* amorphous InGaZnO4 (cooled at 3 K/ps), O atom (bonded to 1 In, 1 Ga and 1 Zn; 3.89 Å from the defect) at an O vacancy holding one H (charge +1; as H on metal; the missing O was bonded to 2 Ga and 1 Zn; nearest metals Ga at 1.7 Å, Zn at 1.8 Å, Ga at 2.1 Å, Zn at 3.6 Å and In at 3.6 Å): LAK on r²SCAN geometries (remark: such values missed their lab check; a learned potential made the glass; includes a lasting rearrangement of the glass) electric quadrupole coupling constant C_Q of the O-17 nucleus 4.74 MHz